First-principles data

formula, space group, case, functional, work function Φ [eV]
(100) MgTi2Ga2 surface, "P4/mbm, No. 127", thickness t = 6.9 Å, PBEsol, 3.8
(10-10) PdNi5 surface, "P-3m1, No. 164", thickness t = 6.6 Å, PBEsol, 4.9